Simulation summary

| Formula | Space group | Theory | Highest Gamma-point phonon wavenumber of the calculated cell [cm^-1] |
|---|---|---|---|
| CaScPO | Pmma | MACE-MPA-0+D3(BJ) (machine-learned potential) | 494.1 |